Simulation summary

optB88-vdW run on H2Sr2Te in #139, (100) facet, 8.2 Å thick film finished: IP = 2.2 eV
DFT (r2SCAN) run on Ga2In3PSb4 in #44, (100) facet, 8.8 Å thick film finished: IP = 4.7 eV
rVV10 run on WMoS2Te2 in P2/m, sheet, 3 layers (remark: doubtful) finished: IP = 3.9 eV
vdW-DF2 run on MgSn4ZnO6, neutral Sn vacancy (site 1 of 4) in a sheet, 36-atom cell (remark: doubtful) finished: IP = 5.1 eV
DFT (PBEsol) run on WZ AlAs, (11-20) facet, 10.0 Å thick film finished: IP = 5.5 eV; vs experiment: AlAs (F-43m): ionisation energy = 6 eV
DFT (r2SCAN) run on AsCaCu in #109, (110) facet, 5.8 Å thick film finished: IP = 4.0 eV
hybrid DFT (HSE06) run on NaTlO2 in I41/amd, (101) surface, 4.3 Å film finished: IP = 5.5 eV
optB86b-vdW run on CdMgSe2 in #8, (010) facet, 10.6 Å thick film finished: IP = 6.1 eV